Computed values

compound  symmetry  case  functional  remark  result
quartz (SiO2)  No. 154  zirconium on the silicon site neighboring an oxygen interstitial, charge +1, spin 1/2, about C1 symmetry, nucleus: O with 1 O at 1.31 Å and 1 Zr at 2.32 Å, part of the defect and with the most spin  r2SCAN on HSE06 geometries  in a test radical the isotropic part was over 25% off the all-electron value  isotropic ¹⁷O hyperfine coupling a -80.6 MHz; axial ¹⁷O hyperfine coupling b (A∥ = a + 2b) -108 MHz
ferroelectric orthorhombic HfO2  -  titanium on the hafnium site neighboring zirconium on the hafnium site, charge -1, spin 1/2, about C1 symmetry, nucleus: O with 3 Hf at 2.09 to 2.20 Å and 1 Ti at 2.18 Å, 2.18 Å from the atom with the most spin  HSE06 hybrid DFT  the electron may be partly the host's own  isotropic ¹⁷O hyperfine coupling a 1.82 MHz; axial ¹⁷O hyperfine coupling b (A∥ = a + 2b) -2.05 MHz; quadrupole coupling eQVzz/h of ¹⁷O -1.54 MHz; field-gradient asymmetry η 0.49; net spin on the atom (in its Voronoi cell) 0.013 electrons; net p spin on the atom (in its PAW sphere) 0.001 electrons
alpha-Al2O3  No. 167  zinc on the aluminum site neighboring an oxygen monovacancy, charge +2, spin 1/2, about C1 symmetry, nucleus: O with 4 Al at 1.86 to 1.98 Å, 5.9 Å from the atom with the most spin  HSE06 hybrid DFT  -  isotropic ¹⁷O hyperfine coupling a -4.20 MHz; axial ¹⁷O hyperfine coupling b (A∥ = a + 2b) -4.75 MHz; quadrupole coupling eQVzz/h of ¹⁷O 2.30 MHz; field-gradient asymmetry η 0.38; net spin on the atom (in its Voronoi cell) 0.027 electrons; net s spin on the atom (in its PAW sphere) 0.001 electrons
monoclinic ZrO2  No. 14  chlorine on the oxygen site neighboring a fluorine interstitial defect, charge -1, spin 1/2, on the O site with 3 Zr at a mean 2.09 Å, about C1 symmetry, nucleus: O with 4 Zr at 2.13 to 2.23 Å, 2.17 Å from the atom with the most spin  PBEsol on HSE06 geometries  -  isotropic ¹⁷O hyperfine coupling a 1.60 MHz; axial ¹⁷O hyperfine coupling b (A∥ = a + 2b) -2.54 MHz; quadrupole coupling eQVzz/h of ¹⁷O -0.83 MHz; net spin on the atom (in its Voronoi cell) 0.033 electrons
ZrHfO4  No. 7  aluminum on the hafnium site neighboring tungsten on the hafnium site, polar orthorhombic phase, Hf and Zr in alternate (001) planes, charge -2, spin 3/2, about C1 symmetry, nucleus: O with 1 Al at 1.87 Å and 2 Zr at 2.01 to 2.15 Å, 3.06 Å from the atom with the most spin  HSE06 hybrid DFT  -  isotropic ¹⁷O hyperfine coupling a -4.88 MHz; axial ¹⁷O hyperfine coupling b (A∥ = a + 2b) -1.31 MHz; quadrupole coupling eQVzz/h of ¹⁷O -1.25 MHz; field-gradient asymmetry η 0.72; net spin on the atom (in its Voronoi cell) 0.036 electrons; net s spin on the atom (in its PAW sphere) 0.002 electrons